AsSeI in #14
functional: r2SCAN+rVV10
mean Bader effective charge QB of As: 0.59 e
mean Bader effective charge QB of Se: -0.33 e
mean Bader effective charge QB of I: -0.27 e

Ir2FeGa in #139
functional: r2SCAN
formation energy from the elements: -0.35 eV/atom

Li2NiRh2O6 in #12
functional: r2SCAN+U
Ni quadrupolar coupling constant CQ (absolute value): 2.39 MHz
highest ν_NQR(Ni): 1.20 MHz
Vzz(Rh): -5.90 ×10²¹ V/m²
ηQ(Rh): 0.80

La5Al2Bi in #140
functional: r2SCAN
nearest-neighbour Al–Al distance: 2.81 Å
shortest La–Al bond length: 3.26 Å
shortest La–Bi bond length: 3.48 Å

HfTaV4 in #216
functional: r2SCAN
ωp: 3.19 eV
Fermi velocity vF (rms): 2.04 ×10⁵ m/s
resistivity–mean free path product (ρλ): 12.1 ×10⁻¹⁶ Ω m²
spin polarization of the current: 9 %

Cs3CoBr5 in #140
functional: r2SCAN+U+rVV10
volume magnetization μ0M: 0.10 T

Cs2UNp2Se6 in #12
functional: r2SCAN+rVV10
largest sphere-integrated spin magnetic moment: 3.67 μB

CuMg4Al9Si9O36 in #3
functional: r2SCAN shifted to the HSE06 gap
lowest photon energy with direct absorption coefficient α_dir ≥ 1 μm⁻¹: 6.36 eV
calculated offset of the absorption onset above the band gap: 2.01 eV
lowest photon energy with direct absorption coefficient α_dir ≥ 10 μm⁻¹: 8.59 eV
optical absorption coefficient for vertical transitions at a wavelength of 589 nm: 0.00 per μm
ideal solar conversion efficiency of a 0.5 micron thick PV cell without phonon-assisted absorption: 0.0 %

Y3Rh2IrIn3 in P-62m
functional: r2SCAN
unscreened Drude ħω_p: 3.31 eV
lowest bare plasma energy over all polarisations: 2.79 eV
energy of the lowest plasmon mode: 13.30 eV
solar absorptance at zero transmittance: 41 %
visible light transmission (VLT) through a 10 nm film: 28 %
hyperbolic bandwidth: 0.00 eV

LaPtF7 in #14
functional: r2SCAN
splitting of the top two valence bands: 0.00 eV

Ca2MnO4 in Pbam
functional: r2SCAN+U
mean atomic volume: 11.8 Å³ per atom

Sr2MgIn3Al4 in P-4m2
functional: r2SCAN
shortest In–Al bond length: 2.69 Å
shortest Mg–Al bond length: 2.82 Å
shortest Sr–In bond length: 3.51 Å

C11H16N3O8P in #2
functional: r2SCAN+rVV10
formation energy relative to the convex hull: 517 meV per atom
cohesive energy: 4.44 eV/atom
theoretical density: 1.59 g cm⁻³

La3Rh7Sn2 in #166
functional: r2SCAN
interband imaginary permittivity ε″ at 0.5 eV: 83
interband imaginary permittivity ε″ at 0.75 eV: 62
interband imaginary permittivity ε″ at 1 eV: 45
interband imaginary permittivity ε″ at 1.25 eV: 47
interband imaginary permittivity ε″ at 1.5 eV: 35
interband imaginary permittivity ε″ at 2 eV: 23

C13H9CoNO5 in #15
functional: r2SCAN+rVV10
B/G ratio: 3.06
longitudinal speed of sound: 5.00 km s⁻¹
sound velocity vT (shear mode): 2.39 km s⁻¹
average sound velocity: 2.69 km s⁻¹
Debye temperature θD: 364 K
minimum lattice contribution to the thermal conductivity: 1.1 W/m·K

SrRu4Sn6 in I-42m
functional: r2SCAN
mean Bader effective charge QB of Sr: 1.36 e
mean Bader effective charge QB of Ru: -0.74 e
mean Bader effective charge QB of Sn: 0.27 e

Nb2Mn4Ga3C3 in C2/c
functional: r2SCAN
volume magnetization μ0M: 0.86 T
electron spin polarisation at εF: -13 %

Na2Cr(AsO4)(CO3) in #11
functional: r2SCAN+U
shortest C–O bond length: 1.24 Å
shortest As–O bond length: 1.68 Å
shortest Cr–O bond length: 1.98 Å
shortest Na–O bond length: 2.25 Å

Ca2Pd6BAs in #59
functional: r2SCAN
B quadrupolar coupling constant CQ (absolute value): 0.275 MHz
highest ν_NQR(B): 0.138 MHz
Vzz(As): -7.38 ×10²¹ V/m²
ηQ(As): 0.37
As quadrupolar coupling constant CQ (absolute value): 55.5 MHz
highest ν_NQR(As): 28.4 MHz

Al2Si2O5(OH)4 in P1
functional: r2SCAN+rVV10
Al 3p orbital occupancy per atom: 0.7
normalized first moment of the occupied Al 3p projected density of states about the VBM: -3.69 eV
H 1s orbital occupancy per atom: 0.3
normalized first moment of the occupied H 1s projected density of states about the VBM: -5.56 eV
Si 3p orbital occupancy per atom: 0.9
normalized first moment of the occupied Si 3p projected density of states about the VBM: -5.09 eV

C5H5ON3 in #2
functional: r2SCAN+rVV10
rate of change of the band gap with pressure: -130 meV/GPa
calculated slope of Eg versus the natural logarithm of volume: 1.89 eV
calculated dE_g^dir/d ln V: 1.62 eV
K: 14.6 GPa

C24H30N8NiO12 in P-1
functional: r2SCAN+rVV10
mean atomic volume: 8.9 Å³ per atom

Ba3Ge5 in #63
functional: r2SCAN
⟨V_Bader⟩(Ba): 28.9 Å3
⟨V_Bader⟩(Ge): 29.4 Å3

Cr3Sn2Se8 in #12
functional: r2SCAN
elastic stiffness constant C44: 25.5 GPa
elastic stiffness constant C55: 25.4 GPa
elastic stiffness constant C66: 35.8 GPa
elastic stiffness constant C15: -0.6 GPa
elastic stiffness constant C25: 4.1 GPa
elastic stiffness constant C35: 2.5 GPa